First-principles data

At the DFT (PBEsol) level, V₂TaTiC₄ [#12] shows an enthalpy of formation of -0.67 eV per atom.